Calculated properties

| Compound | Symmetry | System | measured | Method | Result |
|---|---|---|---|---|---|
| Rb₂HgCrF₄ | I4/mmm, no. 139 | - | - | r2SCAN+U | ΔEf -2.46 eV per atom |
| K₂CaVCl₆ | P2₁/c, no. 14 | - | - | PBE | magnetic moment per atom 0.00 μ_B/atom |
| Rb₁₇Gd₅O₁₆ | P-1, no. 2 | - | - | r2SCAN | calculated minimum direct energy gap 1.88 eV |
| Mn2Cl3 | F-43m | - | - | r2SCAN | maximum on-site magnetic moment 4.21 Bohr magnetons; μ0M 0.00 T; lowest energy among non-FM spin configurations, referenced to FM -92.3 meV per magnetic atom |
| MnBr₂ | C2/m, no. 12 | - | MnBr2 (CdI2 type, P-3m1): density = 4.385 g/cm³ (298 K, pycnometry in toluene) | r2SCAN+U | D_calc 4.34 g/cm^3; E_hull (compound itself excluded from the hull) 29 meV/atom |
| NaNpO₂(BO₃) | P6₃/mmc, no. 194 | - | - | r2SCAN | ΔEf -2.69 eV per atom |
| Ti₄ON₄ | I4/m, no. 87 | no spin | - | PBE | ΔEf -1.82 eV per atom |
| LiGaSiS4 | I-4 | - | LiGaSiS4 (monoclinic): density = 2.565 g/cm³ (single crystal, calculated from X-ray cell) | r2SCAN | D_calc 2.59 g/cm^3; E_hull (compound itself excluded from the hull) -2 meV/atom; cohesive energy per atom 4.00 eV per atom |